Within PBEsol, the band of the Si-F stretch of F bonded to Si (one mode per cell) on F–Si(111) (one Si–F bond per surface Si) (1.2 nm² cell) (remark: an idealized termination) is found to have a d_avg of the bonds involved in the stretching mode of 1.615 angstrom.